DFT results

Compound; Space group; Case; Method; Remark; Result
AuBaGe; P-6m2; (11-20)-oriented surface, 8.9 Å thick; DFT-LDA; -; work function 2.95 eV
In3SeF7; P3m1; -; rev-vdW-DF2; -; "lattice constant a 6.885 Å; lattice constant c 5.578 Å; density 4.035 g/cm³; mean distance to the nearest neighbour 2.190 Å; mean distance from Se to its 3 nearest neighbours 2.612 Å"
AlCu6Co; R-3m; (11-20)-oriented surface, 6.0 Å thick; DFT (PBEsol); -; surface energy 1.74 J/m²
Ca4SnP; P4/mmm; (101) surface, 16.4 Å film; DFT-LDA; doubtful: it includes the strain energy of another functional's geometry; surface energy 0.60 J/m²
Ag2GeSTe2; Cmc21; (100) surface, 19.5 Å film; DFT (PBEsol); -; ionization potential 4.89 eV
Sc5Si2Te2; Cmce; (001)-oriented surface, 10.8 Å thick; DFT (PBEsol); -; density of states within about 0.2 eV of the Fermi level 1.028 states/eV per atom
AlFeMnV; F-43m; (110)-oriented surface, 6.0 Å thick; DFT (PBEsol); doubtful; work function 4.94 eV
Ga5N2PAs2; R3m; (11-20)-oriented surface, 7.3 Å thick; DFT (PBEsol); -; "mean distance to the nearest neighbour 2.136 Å; distance between the film's outermost nuclei 6.733 Å; shortest distance between two atoms 1.868 Å"
Zn3Ir2Ca3; Cmcm; (001)-oriented surface, 14.8 Å thick; DFT (PBEsol); -; density of states within about 0.2 eV of the Fermi level 0.259 states/eV per atom
RbCdInCl6; P312; neutral Cl interstitial, 27-atom cell, from the pure elements; r2SCAN+D4; doubtful: it includes the strain energy of another functional's geometry; formation energy 0.61 eV
GaInNb6; Pm-3; -; r2SCAN meta-GGA; -; formation energy -0.13 eV per atom
BaO8Cl2; Fddd; N substituting for O (2-fold site), 1 out of 32; HSE06 hybrid DFT; -; "computed widest gap near the Fermi level 4.285 eV; computed gap between filled and empty levels 2.679 eV; net spin moment of the cell 1 μB; largest spin moment on one atom 0.498 μB"
EuH2 (europium(II) hydride); Pnma; -; DFT (PBEsol); -; net magnetic moment 2.33 μB per atom
Sc3VRu4; P4/mmm; (110) surface, 4.4 Å film; r2SCAN+SOC; -; computed band gap 0.00 eV
Y2MgS3; I4/mmm; (001)-oriented surface, 8.2 Å thick; HSE03; -; computed band gap 0.00 eV
Sn4AuNi2; R-3m; Ag substituting for Ni, 1 out of 8; HSE06 hybrid DFT; -; density of states within about 0.4 eV of the Fermi level 0.317 states/eV per atom
Rh6Ti2B; Fm-3m; (111)-oriented surface, 4.5 Å thick; PET-OMat-S (machine-learned potential); -; surface energy 2.02 J/m²
TaMoVO6; P-421m; (100)-oriented surface, 9.5 Å thick; r2SCAN meta-GGA; -; work function 4.96 eV
Pt2Cu; I4/mmm; (001) surface, 16.7 Å film; HSE06 hybrid DFT; -; density of states within about 0.2 eV of the Fermi level 0.756 states/eV per atom
CaBaSb; P4/nmm; (001)-oriented surface, 17.6 Å thick; r2SCAN meta-GGA; -; density of states within about 0.2 eV of the Fermi level 1.641 states/eV per atom
Bi2S3 (bismuth sulfide); R-3c; (0001)-oriented surface, 12.4 Å thick; HSE12; doubtful: it includes the strain energy of another functional's geometry; surface energy 0.30 J/m²
Si2CSn; P2/m; -; HSE06 hybrid DFT; -; computed band gap 0.00 eV
Ni3Fe2Mn5; Cmmm; -; SevenNet-0 (machine-learned potential); -; volume 11.9 Å³ per atom
RuSr3NaO6; R-3c; neutral vacancy on the Na sublattice, simulation box of 44 atoms; PBEsol+DMFT; not the ground state; "largest lasting moment of a d shell in the paramagnet 2.306 μB; largest instantaneous moment of a d shell 2.641 μB"
NbYSi; P4/nmm; (100)-oriented surface, 7.9 Å thick; r2SCAN+D3(BJ); -; work function 3.66 eV
Tl3Ca; Pm-3m; (311)-oriented surface, 8.6 Å thick; HSE06 hybrid DFT; doubtful; density of states within about 0.2 eV of the Fermi level 0.419 states/eV per atom
Mo3Nb2Ta; Amm2; (010)-oriented surface, 9.6 Å thick; PET-MAD-S 1.6 (machine-learned potential); -; surface energy 3.05 J/m²
SbSeCl; -; I substituting for Se in a sheet, 1 out of 10; r2SCAN meta-GGA; -; "computed widest gap near the Fermi level 1.292 eV; computed gap between filled and empty levels 0.000 eV"
Sn2O3 (tin sesquioxide); -; two-dimensional structure; DFT (PBEsol); -; electron affinity 3.49 eV
MgHgGePbP4; I-4; -; MACE-MPA-0 (machine-learned potential); -; "shear modulus (Hill average) 16.81 GPa; Young's modulus (Hill average) 46.08 GPa; elastic constant C11 75.71 GPa; elastic constant C12 52.64 GPa; elastic constant C13 51.36 GPa; elastic constant C33 74.20 GPa"
Ga2Ni2Sr; -; (101)-oriented film, thickness ≈ 12 Å, indices referred to the ordered cell, Si substituted for the outermost Ga; HSE06 hybrid DFT; -; work function 4.24 eV
Mo4S4Se3Te; P1; As substituting for S (site 1 of 4), 1 in 8; r2SCAN+D3(BJ); -; "lattice constant a 3.285 Å; lattice constant b 5.684 Å; lattice constant c 13.10 Å; mean distance from the doped site to its 3 nearest neighbours 2.520 Å; change in volume per atom -1.143 %"